First-principles data

low-density amorphous InGaZnO₄ (5.24 g/cm³), O atom (bonded to 2 In and 1 Ga; 3.05 Å from the defect) at an O vacancy holding one H (charge +1; as H on metal; the missing O was bonded to 1 In, 1 Ga and 1 Zn; nearest metals In at 2.1 Å, Zn at 2.4 Å, Ga at 3.3 Å, In at 3.5 Å and Zn at 3.7 Å)
functional: LAK on r2SCAN geometries
remark: such values missed their lab check; a learned potential made the glass; includes a lasting rearrangement of the glass
¹⁷O quadrupole coupling C_Q (eQV_zz/h): 4.83 MHz